Calculated properties

Within PBE0-D3(BJ)//ωB97X-D3(BJ), the gas-phase protolysis TaHCp2Cl2 + HCl → TaCp2Cl3 + H2 (remark: the same calculation in ωB97M-V missed its lab check on transition metals' reaction enthalpies) is found to have a 298 K reaction enthalpy of -31.7 kJ/mol. Within PW6B95-D3(BJ)//ωB97X-D3(BJ), the gas-phase protolysis Hf(OH)2F2 + H2O → Hf(OH)3F + HF (remark: the same calculation in ωB97M-V missed its lab check on transition metals' reaction enthalpies) is found to have a 298 K reaction enthalpy of 50.6 kJ/mol. Within PBE0-D3(BJ)//ωB97X-D3(BJ), the exchange reaction GeCl4(g) + SiF4(g) → GeCl3F(g) + SiClF3(g) (remark: not checked against measurements) is found to have a 298 K reaction enthalpy of 59.3 kJ/mol. Within r²SCAN-D4//ωB97X-D3(BJ), the protolytic elimination of HCl from SiHCl3 + CH3SH to form SiHCl2SCH3 in the gas phase is found to have a 298 K reaction enthalpy of 28.3 kJ/mol. the insertion reaction RhCl(CO)2 + GeH2 → Rh(GeH2Cl)(CO)2 in the gas phase was studied in PBE0-D3(BJ)//ωB97X-D3(BJ) (remark: the same calculation in ωB97M-V missed its lab check on transition metals' reaction enthalpies; the bond is only partly broken in the product), where its 298 K reaction enthalpy equals -254.4 kJ/mol. the gas-phase protolysis SiCl(CH3)3 + CH3C(O)OH → Si(CH3)3(OC(CH3)(O)) + HCl was studied in CCSD(T)//ωB97X-D3(BJ), where its 298 K reaction enthalpy equals 2.4 kJ/mol. the exchange reaction RuF5(g) + SiCl4(g) → RuClF4(g) + SiCl3F(g) was studied in PW6B95-D3(BJ)//ωB97X-D3(BJ) (remark: not checked against measurements), where its 298 K reaction enthalpy equals -117.5 kJ/mol. the gas-phase protolysis MnCp2 + HBr → MnCpBr + CpH was studied in PW6B95-D3(BJ)//ωB97X-D3(BJ) (remark: the same calculation in ωB97M-V missed its lab check on transition metals' reaction enthalpies; a ground state's spin is unsure), where its 298 K reaction enthalpy equals -59.9 kJ/mol. Within ωB97M-V//ωB97X-D3(BJ), the protolytic elimination of HF from SiF3OH + H2O to form SiF2(OH)2 in the gas phase is found to have a 298 K reaction enthalpy of 33.0 kJ/mol, a free enthalpy of reaction ΔrG at 100 °C and 1 bar of 33.1 kJ/mol, a free enthalpy of reaction ΔrG at 200 °C and 1 bar of 33.0 kJ/mol, a free enthalpy of reaction ΔrG at 300 °C and 1 bar of 32.6 kJ/mol and a free enthalpy of reaction ΔrG at 400 °C and 1 bar of 32.2 kJ/mol. the protolytic elimination of HF from In(CH3O)2F + CH3OH to form In(CH3O)3 in the gas phase was studied in PW6B95-D3(BJ)//ωB97X-D3(BJ), where its 298 K reaction enthalpy equals 38.6 kJ/mol. Within CCSD(T)//ωB97X-D3(BJ), the gas-phase ligand exchange SiH(CH3)2(N(CH3)2) + Al(CH3)3 → Si(CH3)3(N(CH3)2) + AlH(CH3)2 (remark: not checked against measurements) is found to have a 298 K reaction enthalpy of -3.3 kJ/mol. Within PBE0-D3(BJ)//ωB97X-D3(BJ), the gas-phase ligand exchange PtF6 + Al(CH3)2Cl → PtClF5 + Al(CH3)2F (remark: not checked against measurements; strong spin-orbit coupling is left out) is found to have a 298 K reaction enthalpy of -99.9 kJ/mol. the protolytic elimination of HCl from ReCl5 + HCOOH to form Re(HCOO)Cl4 in the gas phase was studied in PBE0-D3(BJ)//ωB97X-D3(BJ) (remark: the same calculation in ωB97M-V missed its lab check on transition metals' reaction enthalpies; strong spin-orbit coupling is left out), where its 298 K reaction enthalpy equals 9.1 kJ/mol. the oxidative-addition channel of the gas-phase Rh(acac)(CO) + HBr reaction leading to RhH(acac)Br(CO) (acac: acetylacetonate) was studied in ωB97M-V//ωB97X-D3(BJ) (remark: this method missed its lab check on transition metals' reaction enthalpies), where its 298 K reaction enthalpy equals -137.9 kJ/mol, its free enthalpy of reaction ΔrG at 100 °C and 1 bar equals -82.9 kJ/mol, its free enthalpy of reaction ΔrG at 200 °C and 1 bar equals -67.7 kJ/mol, its free enthalpy of reaction ΔrG at 300 °C and 1 bar equals -52.7 kJ/mol and its free enthalpy of reaction ΔrG at 400 °C and 1 bar equals -37.7 kJ/mol. the gas-phase protolysis RuF5 + HN(CH3)2 → Ru(N(CH3)2)F4 + HF was studied in r²SCAN-D4//ωB97X-D3(BJ) (remark: the same calculation in ωB97M-V missed its lab check on transition metals' reaction enthalpies), where its 298 K reaction enthalpy equals -120.9 kJ/mol. the gas-phase metathesis reaction Co(C5H7O2)2 + SiH2I2 ⟶ Co(C5H7O2)I + SiH2IOC(CH3)(CHC(CH3)(O)) (acac: acetylacetonate) was studied in PW6B95-D3(BJ)//ωB97X-D3(BJ) (remark: not checked against measurements), where its 298 K reaction enthalpy equals 18.6 kJ/mol. Within ωB97M-V//ωB97X-D3(BJ), the gas-phase ligand exchange TiH3Cl + BH3 → TiH4 + BH2Cl (remark: not checked against measurements) is found to have a 298 K reaction enthalpy of 110.7 kJ/mol, a free enthalpy of reaction ΔrG at 100 °C and 1 bar of 111.2 kJ/mol, a free enthalpy of reaction ΔrG at 200 °C and 1 bar of 111.4 kJ/mol, a free enthalpy of reaction ΔrG at 300 °C and 1 bar of 111.6 kJ/mol and a free enthalpy of reaction ΔrG at 400 °C and 1 bar of 111.8 kJ/mol. the gas-phase protolysis SnCl2 + PH3 → Sn(PH2)Cl + HCl was studied in PBE0-D3(BJ)//ωB97X-D3(BJ), where its 298 K reaction enthalpy equals 85.4 kJ/mol. Within CCSD(T)//ωB97X-D3(BJ), the protolytic elimination of CH3OH from SiH2(OCH3)2 + H2 to form SiH3OCH3 in the gas phase is found to have a 298 K reaction enthalpy of 106.4 kJ/mol. the gas-phase protolysis MnCp2 + CH3SH → Mn(CH3S)Cp + CpH was studied in r²SCAN-D4//ωB97X-D3(BJ) (remark: the same calculation in ωB97M-V missed its lab check on transition metals' reaction enthalpies; a ground state's spin is unsure), where its 298 K reaction enthalpy equals 15.8 kJ/mol. the gas-phase ligand exchange ScCp2Cl + Si2H6 → ScHCp2 + SiH3SiH2Cl was studied in ωB97M-V//ωB97X-D3(BJ) (remark: not checked against measurements), where its 298 K reaction enthalpy equals 127.3 kJ/mol, its free enthalpy of reaction ΔrG at 100 °C and 1 bar equals 122.3 kJ/mol, its free enthalpy of reaction ΔrG at 200 °C and 1 bar equals 121.0 kJ/mol, its free enthalpy of reaction ΔrG at 300 °C and 1 bar equals 119.6 kJ/mol and its free enthalpy of reaction ΔrG at 400 °C and 1 bar equals 118.1 kJ/mol. Within CCSD(T)//ωB97X-D3(BJ), the protolytic elimination of HCl from Ta(CH3O)2Cl3 + CH3OH to form Ta(CH3O)3Cl2 in the gas phase (remark: the same calculation in ωB97M-V missed its lab check on transition metals' reaction enthalpies) is found to have a 298 K reaction enthalpy of -14.4 kJ/mol. Within PW6B95-D3(BJ)//ωB97X-D3(BJ), the gas-phase ligand exchange TaH3Cp2 + AlCl3 → TaH3CpCl + AlCpCl2 (remark: not checked against measurements) is found to have a 298 K reaction enthalpy of 116.8 kJ/mol. Within PW6B95-D3(BJ)//ωB97X-D3(BJ), the exchange reaction HfH2I2(g) + AlH3(g) → HfH3I(g) + AlH2I(g) (remark: not checked against measurements) is found to have a 298 K reaction enthalpy of 53.0 kJ/mol. Within PBE0-D3(BJ)//ωB97X-D3(BJ), the exchange reaction MoO2F2(g) + SiH(CH3)3(g) → MoH(O)2F(g) + SiF(CH3)3(g) (remark: not checked against measurements) is found to have a 298 K reaction enthalpy of -23.8 kJ/mol. the insertion reaction SiHCl3 + GeH2 → GeH3SiCl3 in the gas phase was studied in PW6B95-D3(BJ)//ωB97X-D3(BJ), where its 298 K reaction enthalpy equals -173.5 kJ/mol. the exchange reaction SiHCl3(g) + In(CH3)3(g) → SiCl3CH3(g) + InH(CH3)2(g) was studied in ωB97M-V//ωB97X-D3(BJ) (remark: not checked against measurements), where its 298 K reaction enthalpy equals -45.2 kJ/mol, its free enthalpy of reaction ΔrG at 100 °C and 1 bar equals -40.2 kJ/mol, its free enthalpy of reaction ΔrG at 200 °C and 1 bar equals -39.5 kJ/mol, its free enthalpy of reaction ΔrG at 300 °C and 1 bar equals -39.0 kJ/mol and its free enthalpy of reaction ΔrG at 400 °C and 1 bar equals -38.6 kJ/mol. the protolytic elimination of HCl from MoO(CH3O)3Cl + CH3OH to form MoO(CH3O)4 in the gas phase was studied in r²SCAN-D4//ωB97X-D3(BJ) (remark: the same calculation in ωB97M-V missed its lab check on transition metals' reaction enthalpies), where its 298 K reaction enthalpy equals 23.3 kJ/mol. the exchange reaction IrCl(CO)3(g) + Al(C2H5)3(g) → Ir(C2H5)(CO)3(g) + Al(C2H5)2Cl(g) was studied in ωB97M-V//ωB97X-D3(BJ) (remark: not checked against measurements), where its 298 K reaction enthalpy equals -57.8 kJ/mol, its free enthalpy of reaction ΔrG at 100 °C and 1 bar equals -62.2 kJ/mol, its free enthalpy of reaction ΔrG at 200 °C and 1 bar equals -63.5 kJ/mol, its free enthalpy of reaction ΔrG at 300 °C and 1 bar equals -64.8 kJ/mol and its free enthalpy of reaction ΔrG at 400 °C and 1 bar equals -66.0 kJ/mol. Within ωB97M-V//ωB97X-D3(BJ), the gas-phase ligand exchange SiH2Br2 + SiH4 → SiH3Br + SiH3Br (remark: not checked against measurements) is found to have a 298 K reaction enthalpy of 3.5 kJ/mol, a free enthalpy of reaction ΔrG at 100 °C and 1 bar of -0.5 kJ/mol, a free enthalpy of reaction ΔrG at 200 °C and 1 bar of -1.7 kJ/mol, a free enthalpy of reaction ΔrG at 300 °C and 1 bar of -2.9 kJ/mol and a free enthalpy of reaction ΔrG at 400 °C and 1 bar of -4.1 kJ/mol. Within PW6B95-D3(BJ)//ωB97X-D3(BJ), the gas-phase protolysis Rh(acac)(cod) + H2O2 → Rh(OOH)(cod) + Hacac (Hacac: acetylacetone (enol), acac: acetylacetonate, cod: 1,5-cyclooctadiene) (remark: the same calculation in ωB97M-V missed its lab check on transition metals' reaction enthalpies) is found to have a 298 K reaction enthalpy of 93.4 kJ/mol. the protolytic elimination of HCl from NbCl5 + CH3SH to form Nb(CH3S)Cl4 in the gas phase was studied in ωB97M-V//ωB97X-D3(BJ) (remark: this method missed its lab check on transition metals' reaction enthalpies), where its 298 K reaction enthalpy equals 10.7 kJ/mol, its free enthalpy of reaction ΔrG at 100 °C and 1 bar equals 16.2 kJ/mol, its free enthalpy of reaction ΔrG at 200 °C and 1 bar equals 17.6 kJ/mol, its free enthalpy of reaction ΔrG at 300 °C and 1 bar equals 18.9 kJ/mol and its free enthalpy of reaction ΔrG at 400 °C and 1 bar equals 20.1 kJ/mol.